Simulation summary

## isolated Cu_ad on pseudomorphic Cu_2ML/Ir(111)
transition-state theory on r2SCAN+rVV10 results
remark: not checked against measurements; the added element's arrangement is assumed; only a scale, as the barrier is under 3 kT
single-path hopping rate in the most favourable direction at 25 °C: 4.1e+11 s⁻¹
single-path hopping rate in the most favourable direction at 100 °C: 5.7e+11 s⁻¹
single-path hopping rate in the most favourable direction at 250 °C: 8.5e+11 s⁻¹
single-path hopping rate in the most favourable direction at 400 °C: 1.1e+12 s⁻¹

## CoCl on the Si-terminated (111) surface of CoSi2 precovered with 8.1 Cl/nm², in-plane cell area 1.12 nm²
r2SCAN+rVV10//rev-vdW-DF2 results
remark: the same calculation in rev-vdW-DF2 missed its lab check on clean surfaces; the layer rearranges into a higher form than its reference, and a lower one may exist
energy of formation from Co(s), HCl(g) and H2(g): 1.18 eV
change in adsorption energy relative to the clean surface (positive = weaker binding): 2.23 eV

## reaction Ni(iPr-amd)2* → Ni(CH3CH(CH2)NC(CH3)NCH(CH3)CH3)(iPr-amd)* + H* on Al/Ni-terminated NiAl(110) precovered with 7.3 CH3 per nm², 1.64 nm² cell, iPr-amd: N,N'-diisopropylacetamidinate
harmonic transition-state theory on optB88-vdW//rev-vdW-DF2 results
remark: the same calculation in rev-vdW-DF2 missed its lab check on clean surfaces' barriers; may be too fast, as any rise to the separated fragments isn't counted
log10 of the forward rate constant in s⁻¹ at 200 °C: -6.3
log10 of the forward rate constant in s⁻¹ at 300 °C: -3.1
log10 of the forward rate constant in s⁻¹ at 400 °C: -0.8
log10 of the reactive uptake coefficient at 300 °C, excluding site blocking by the layer: -10.1

## bare Cu(111), reaction [C5H7O2]* + Hf(NMe2)4 → NMe2* + [C5H7O2]Hf(NMe2)3* (Hf(NMe2)4 = tetrakis(dimethylamido)hafnium) at a full inhibitor layer of acetylacetone (enol) (bound by Hacac → C5H7O2* + ½ H2; 2.7 per nm²), 1.48 nm² cell, gas at 10 Pa
transition-state theory on r2SCAN+rVV10 results
remark: not checked against measurements; an unconfirmed saddle; includes a rearrangement of the surface; with estimated vibrations
activation energy for reaction out of the adsorbed state from the Arrhenius equation at 250 °C: 0.70 eV
log10 of the prefactor of the reaction from the adsorbed state in s⁻¹ at 250 °C: 13.1
lg(k/s⁻¹) for the reaction starting from the adsorbed state, 250 °C: 6.3
log10(r_fwd / s⁻¹) per site at 250 °C, reverse reaction neglected: -1.7

## MoCl5 on the Si-terminated (110) surface of Mo3Si precovered with 5.2 I/nm², in-plane cell area 1.35 nm²
rev-vdW-DF2 results
remark: an adsorbed state may be short-lived
minimum adsorbate–surface Cl–Si distance: 2.28 Å
minimum adsorbate–surface Cl–Mo distance: 2.46 Å
longest Mo–Cl bond in the adsorbed species: 2.48 Å

## amorphous InGaZnO4, Zn atom (bonded to 4 O; 2.60 Å from the defect) at interstitial H (charge -1; as a hydroxyl; nearest metals Ga at 2.6 Å, Zn at 2.6 Å, Zn at 2.7 Å, In at 3.0 Å and Ga at 3.2 Å)
HSE06 on r2SCAN geometries results
remark: such values missed their lab check; a learned potential made the glass; it may ionize in a larger cell; metals trap two of the electrons, and in HSE06 such forms are almost never as stable as charge +1; includes a lasting rearrangement of the glass
electric quadrupole interaction constant C_Q(⁶⁷Zn): 24.6 MHz

## (Mg, Ta) co-doped BaTiO3 perovskite (1 Mg and 2 Ta on Ti sites per 8 f.u.), lowest-energy config. found, stress = 0, SG Cm, pseudocubic a ≤ b ≤ c
DFT (LDA) results
remark: the same calculation in r2SCAN+rVV10 missed its lab check; the cell is polar, so this may be a frozen ferroelectric's response
ω_soft (E ∥ a): 136 cm⁻¹
soft-mode frequency along the b axis: 136 cm⁻¹
c-axis soft-mode frequency: 122 cm⁻¹
ratio of the soft-mode dielectric strength to the ionic permittivity along a: 0.13
proportion of the ionic dielectric response along b arising from the soft phonon: 0.13
c-axis soft-mode contribution normalized to the c-axis ionic dielectric constant: 0.33

## second transition state in the aqueous cleavage of the Si-H bond of Si(GeH3)(SiH3)2-H (a cluster model of SiGe) by F⁻, 3 further explicit waters, etchant at 1 mol/L, associative path; at this point: Si-H breaks and H transfer
ωB97M-V/SMD//B3LYP-D4 results
WBI(Si–H_leaving): 0.12
intrinsic atomic orbital (IAO) charge on the Si center: 0.54 e
IAO partial charge of the leaving hydrogen atom: -0.22 e

## gaseous W(NtBu)2Me2
PBE0-D3(BJ) results
W-N bond distance, center to ligand: 1.744 Å
W-C bond distance, center to ligand: 2.121 Å
IAO partial charge of the central W atom: 1.44 e
Bader partial charge on the W centre: 2.34 e

## wet-etch step in which aqueous HF2⁻ breaks the Ge-O bond of the SiGe oxide model Ge(OH)3-OSi(OH)3, with 3 extra explicit water molecules and 1 M etchant, via an associative route other than the lowest route identified
ωB97M-V/C-PCM//B3LYP-D4 results
remark: this method missed its lab check; the vibrations don't confirm a saddle
free energy of activation ΔG_act (25 °C, max. rise from reactants or any prior minimum): 32.2 kJ/mol

## MoCp adsorbed on Mo(110) precovered with 10.7 O per nm², in-plane cell area 1.12 nm²
optB88-vdW//rev-vdW-DF2 results
remark: the same calculation in rev-vdW-DF2 missed its lab check on clean surfaces; the layer has a lower arrangement that the search missed
energy of formation from Mo(s), CH4(g) and H2(g): 4.74 eV

## gas-phase reaction RhCp(CO)(NCMe) → RhCp(NCMe) + CO, NCMe: acetonitrile
r2SCAN-D4//PBE0-D3(BJ) results
remark: not checked against measurements
ΔH_diss(298 K) of the bond: 239.9 kJ/mol

## Sc-doped wurtzite AlN (50% of cations replaced), dopants in full columns along [0001], no applied stress or strain, Al24Sc24N48 cell, mono-domain
r2SCAN+rVV10 results
remark: uncertain, as one strain is very soft; functionals disagree widely
d33: 82.1 pm/V

## initially bare NiSi(010) surface (Pnma, shortest axis b) at an adsorbed I coverage of 7.1 nm⁻², removal of one surface atom as NiI(g), surface area of 1.13 nm² per cell
rev-vdW-DF2//r2SCAN+rVV10 results
remark: not checked against measurements; a rebuilt layer, which a real surface needn't reach; an upper bound; the starting surface has a lower form
lowest removal energy found among the sites, with any ligands supplied by the surface: 5.03 eV

## SiO2 (amorphous), reaction Si-O + H2S → Si-SH + H-O of one molecule with one Si-O bond, one typical bond, r = 1.62 Å, θ(Si–O–Si) = 128°, nearest neighbors of attacked Si: 4 O, of leaving O: 2 Si
r2SCAN+rVV10 results
remark: this method missed its lab check on reaction energies; a learned potential made the glass
ΔG_rxn (25 °C, each gas at 1 bar): 1.98 eV
ΔG_rxn (400 °C, each gas at 1 bar): 2.61 eV
ΔG_rxn (900 °C, each gas at 1 bar): 3.40 eV

## wurtzite ZnO (space group #186), migration of the N_O–V_O pair, path: the lowest for long-range travel within one plane, charge +1
DFT-PBEsol results
remark: a rival form or path lies close; not checked against measurements
migration volume ΔVm = ∂Em/∂P: 0.3 Å³
biaxial strain sensitivity of the activation energy for migration, (001) plane, tension positive: -7 meV/%
change in migration barrier per unit tensile strain, uniaxial stress along [100]: -2 meV/%